Computed values

With rev-vdW-DF2, we obtain for CHC-precovered Rh(211) (3.7 CHC per nm²) with adsorbed C2 (1.07 nm² cell) a shortest bond from adsorbate C to surface Rh of 1.93 Å and a C-C bond length within the adsorbate of 1.36 Å.